Calculated properties

Calculations on alpha-CoV$_{2}$O$_{6}$ in C2/m, #12 with r2SCAN+U yield a free path beyond which half of the heat is carried at 300 K by the Boltzmann equation in r2SCAN+U of 7.1 nm and a share of the heat-carrying phonons' scattering that is by four-phonon collisions at 300 K by the Boltzmann equation in r2SCAN+U of 8.0 %. Calculations on CuGeO$_{3}$ in P2$_{1}$/c, #14 with r2SCAN+U yield a free path beyond which half of the heat is carried at 300 K by the Boltzmann equation in r2SCAN+U of 50.3 nm and a share of the heat-carrying phonons' scattering that is by four-phonon collisions at 300 K by the Boltzmann equation in r2SCAN+U of 6.0 %. With r2SCAN+U, we obtain for Ti$_{2}$V$_{4}$O$_{9}$ in P$\bar{3}$c1, #165 a free path beyond which half of the heat is carried at 300 K by the Boltzmann equation in r2SCAN+U of 69.8 nm, a share of the heat-carrying phonons' scattering that is by four-phonon collisions at 300 K by the Boltzmann equation in r2SCAN+U of 3.0 % and a share of the lattice thermal conductivity in r2SCAN+U at 300 K that is left in grains of 50 nm of 45.6 %. Calculations on NbVO$_{4}$ in C2/m, #12 with r2SCAN+U yield a free path beyond which half of the heat is carried at 300 K by the Boltzmann equation in r2SCAN+U of 39.9 nm and a share of the heat-carrying phonons' scattering that is by four-phonon collisions at 300 K by the Boltzmann equation in r2SCAN+U of 5.4 %. With r2SCAN+U, we obtain for LaMoO$_{3}$ in Pnma, #62 a free path beyond which half of the heat is carried at 300 K by the Boltzmann equation in r2SCAN+U of 41.3 nm and a share of the heat-carrying phonons' scattering that is by four-phonon collisions at 300 K by the Boltzmann equation in r2SCAN+U of 8.4 %. With r2SCAN+U, we obtain for Ba$_{2}$CrNbO$_{6}$ in P6$_{3}$/mmc, #194 a free path beyond which half of the heat is carried at 300 K by the Boltzmann equation in r2SCAN+U of 78.1 nm and a share of the heat-carrying phonons' scattering that is by four-phonon collisions at 300 K by the Boltzmann equation in r2SCAN+U of 4.6 %. Calculations on Fe$_{2}$B$_{2}$O$_{5}$ in P$\bar{1}$, #2 with r2SCAN+U yield a free path beyond which half of the heat is carried at 300 K by the Boltzmann equation in r2SCAN+U of 22.4 nm and a share of the heat-carrying phonons' scattering that is by four-phonon collisions at 300 K by the Boltzmann equation in r2SCAN+U of 11.0 %. Calculations on CoPt$_{3}$O$_{6}$ in Cmmm, #65 with r2SCAN+U yield a free path beyond which half of the heat is carried at 300 K by the Boltzmann equation in r2SCAN+U of 107.8 nm, a share of the heat-carrying phonons' scattering that is by four-phonon collisions at 300 K by the Boltzmann equation in r2SCAN+U of 9.5 % and a rise in the lattice thermal conductivity in r2SCAN+U at 300 K with one isotope of each element of 0.82 %. With r2SCAN+U, we obtain for SrMnO$_{2}$I in Cmcm, #63 a free path beyond which half of the heat is carried at 300 K by the Boltzmann equation in r2SCAN+U of 11.9 nm and a share of the heat-carrying phonons' scattering that is by four-phonon collisions at 300 K by the Boltzmann equation in r2SCAN+U of 10.1 %. With r2SCAN+U, we obtain for FeV$_{3}$(PO$_{4}$)$_{6}$ in R3, #146 a free path beyond which half of the heat is carried at 300 K by the Boltzmann equation in r2SCAN+U of 3.5 nm and a share of the heat-carrying phonons' scattering that is by four-phonon collisions at 300 K by the Boltzmann equation in r2SCAN+U of 26.0 %. Calculations on Co$_{2}$V$_{2}$O$_{7}$ in P2$_{1}$/c, #14 with r2SCAN+U yield a free path beyond which half of the heat is carried at 300 K by the Boltzmann equation in r2SCAN+U of 53.5 nm and a share of the heat-carrying phonons' scattering that is by four-phonon collisions at 300 K by the Boltzmann equation in r2SCAN+U of 4.3 %. Calculations on Li$_{2}$VF$_{4}$ in Imma, #74 with r2SCAN+U yield a free path beyond which half of the heat is carried at 300 K by the Boltzmann equation in r2SCAN+U of 19.0 nm and a share of the heat-carrying phonons' scattering that is by four-phonon collisions at 300 K by the Boltzmann equation in r2SCAN+U of 10.2 %. Calculations on Mg30NbVO32 in P4/mmm with r2SCAN+U yield a free path beyond which half of the heat is carried at 300 K by the Boltzmann equation in r2SCAN+U of 137.8 nm and a share of the heat-carrying phonons' scattering that is by four-phonon collisions at 300 K by the Boltzmann equation in r2SCAN+U of 3.3 %. With r2SCAN+U, we obtain for MnTi$_{2}$O$_{2}$(PO$_{4}$)$_{2}$ in P2$_{1}$/c, #14 a free path beyond which half of the heat is carried at 300 K by the Boltzmann equation in r2SCAN+U of 25.7 nm and a share of the heat-carrying phonons' scattering that is by four-phonon collisions at 300 K by the Boltzmann equation in r2SCAN+U of 8.9 %. Calculations on LiNi$_{3}$O$_{4}$ in C2/m, #12 with r2SCAN+U yield a free path beyond which half of the heat is carried at 300 K by the Boltzmann equation in r2SCAN+U of 44.9 nm, a share of the heat-carrying phonons' scattering that is by four-phonon collisions at 300 K by the Boltzmann equation in r2SCAN+U of 9.2 % and a rise in the lattice thermal conductivity in r2SCAN+U at 300 K with one isotope of each element of 1.3 %. With r2SCAN+U, we obtain for SrFe(PO4)F2 in P21/c a free path beyond which half of the heat is carried at 300 K by the Boltzmann equation in r2SCAN+U of 1.6 nm and a share of the heat-carrying phonons' scattering that is by four-phonon collisions at 300 K by the Boltzmann equation in r2SCAN+U of 20.5 %. Calculations on MnAs$_{2}$O$_{6}$ in P$\bar{3}$1m, #162 with r2SCAN+U yield a free path beyond which half of the heat is carried at 300 K by the Boltzmann equation in r2SCAN+U of 33.3 nm and a share of the heat-carrying phonons' scattering that is by four-phonon collisions at 300 K by the Boltzmann equation in r2SCAN+U of 5.7 %. Calculations on BaGd$_{2}$NiO$_{5}$ in Immm, #71 with r2SCAN+U yield a free path beyond which half of the heat is carried at 300 K by the Boltzmann equation in r2SCAN+U of 8.1 nm and a share of the heat-carrying phonons' scattering that is by four-phonon collisions at 300 K by the Boltzmann equation in r2SCAN+U of 13.8 %. Calculations on monoclinic Gd$_{2}$Mo$_{3}$O$_{12}$ with r2SCAN+U yield a free path beyond which half of the heat is carried at 300 K by the Boltzmann equation in r2SCAN+U of 4.3 nm and a share of the heat-carrying phonons' scattering that is by four-phonon collisions at 300 K by the Boltzmann equation in r2SCAN+U of 19.0 %. Calculations on CuMg$_{2}$V$_{2}$O$_{8}$ in P2$_{1}$/c, #14 with r2SCAN+U yield a free path beyond which half of the heat is carried at 300 K by the Boltzmann equation in r2SCAN+U of 55.1 nm and a share of the heat-carrying phonons' scattering that is by four-phonon collisions at 300 K by the Boltzmann equation in r2SCAN+U of 6.8 %. With r2SCAN+U, we obtain for Bi$_{4}$MnFe$_{3}$O$_{12}$ in P1, #1 a free path beyond which half of the heat is carried at 300 K by the Boltzmann equation in r2SCAN+U of 47.5 nm and a share of the heat-carrying phonons' scattering that is by four-phonon collisions at 300 K by the Boltzmann equation in r2SCAN+U of 14.0 %. With r2SCAN+U, we obtain for Ni$_{3}$(AsO$_{4}$)$_{2}$ in Cmce, #64 a free path beyond which half of the heat is carried at 300 K by the Boltzmann equation in r2SCAN+U of 80.4 nm and a share of the heat-carrying phonons' scattering that is by four-phonon collisions at 300 K by the Boltzmann equation in r2SCAN+U of 3.0 %. With r2SCAN+U, we obtain for Mo$_{2}$Si$_{4}$O$_{7}$(PO$_{4}$)$_{4}$ in P$\bar{1}$, #2 a free path beyond which half of the heat is carried at 300 K by the Boltzmann equation in r2SCAN+U of 2.4 nm and a share of the heat-carrying phonons' scattering that is by four-phonon collisions at 300 K by the Boltzmann equation in r2SCAN+U of 32.8 %. With r2SCAN+U, we obtain for Ni$_{2}$GeO$_{4}$ in Fd$\bar{3}$m, #227 a free path beyond which half of the heat is carried at 300 K by the Boltzmann equation in r2SCAN+U of 183.3 nm and a share of the heat-carrying phonons' scattering that is by four-phonon collisions at 300 K by the Boltzmann equation in r2SCAN+U of 3.0 %. Calculations on Ca$_{2}$Cu(PO$_{4}$)$_{2}$ in P$\bar{1}$, #2 with r2SCAN+U yield a free path beyond which half of the heat is carried at 300 K by the Boltzmann equation in r2SCAN+U of 2.8 nm and a share of the heat-carrying phonons' scattering that is by four-phonon collisions at 300 K by the Boltzmann equation in r2SCAN+U of 26.0 %. With r2SCAN+U, we obtain for Ni7(PO4)6 in P-1 a free path beyond which half of the heat is carried at 300 K by the Boltzmann equation in r2SCAN+U of 15.7 nm and a share of the heat-carrying phonons' scattering that is by four-phonon collisions at 300 K by the Boltzmann equation in r2SCAN+U of 10.9 %. With r2SCAN+U, we obtain for delafossite CuFeO$_{2}$ a free path beyond which half of the heat is carried at 300 K by the Boltzmann equation in r2SCAN+U of 80.0 nm, a share of the heat-carrying phonons' scattering that is by four-phonon collisions at 300 K by the Boltzmann equation in r2SCAN+U of 20.0 % and a rise in the lattice thermal conductivity in r2SCAN+U at 300 K with one isotope of each element of 1.39 %. With r2SCAN+U, we obtain for ZnMnFe4O8 in F-43m a free path beyond which half of the heat is carried at 300 K by the Boltzmann equation in r2SCAN+U of 143.4 nm, a share of the heat-carrying phonons' scattering that is by four-phonon collisions at 300 K by the Boltzmann equation in r2SCAN+U of 4.9 % and a share of the lattice thermal conductivity in r2SCAN+U at 300 K that is left in grains of 50 nm of 33.8 %. With r2SCAN+U, we obtain for Rb$_{2}$Cu$_{9}$CdV$_{6}$O$_{26}$ in Pm, #6 a free path beyond which half of the heat is carried at 300 K by the Boltzmann equation in r2SCAN+U of 5.1 nm and a share of the heat-carrying phonons' scattering that is by four-phonon collisions at 300 K by the Boltzmann equation in r2SCAN+U of 26.3 %. With r2SCAN+U, we obtain for CaV$_{4}$O$_{9}$ in P4/n, #85 a free path beyond which half of the heat is carried at 300 K by the Boltzmann equation in r2SCAN+U of 45.6 nm and a share of the heat-carrying phonons' scattering that is by four-phonon collisions at 300 K by the Boltzmann equation in r2SCAN+U of 5.5 %. With r2SCAN+U, we obtain for MgNi2O4 in I41/amd a free path beyond which half of the heat is carried at 300 K by the Boltzmann equation in r2SCAN+U of 78.5 nm, a share of the heat-carrying phonons' scattering that is by four-phonon collisions at 300 K by the Boltzmann equation in r2SCAN+U of 2.3 % and a rise in the lattice thermal conductivity in r2SCAN+U at 300 K with one isotope of each element of 1.92 %. With r2SCAN+U, we obtain for spinel MgCr$_{2}$O$_{4}$ a free path beyond which half of the heat is carried at 300 K by the Boltzmann equation in r2SCAN+U of 249.6 nm and a share of the heat-carrying phonons' scattering that is by four-phonon collisions at 300 K by the Boltzmann equation in r2SCAN+U of 3.2 %.